Within r2SCAN+rVV10, W2SnSe4STe [Cm, monoclinic] (remark: doubtful: the cell and its end members may not have kept one structure) is found to have an energy of mixing ΔE_mix (reference states: W2SnS5Te and W2SnSe5Te, both in space group Cm) of -8.196 meV per atom.
W2SnSeS4Te [Cm] was studied in rVV10, where its energy of mixing ΔE_mix (reference states: W2SnS5Te and W2SnSe5Te, both in space group Cm) equals 13.94 meV per atom.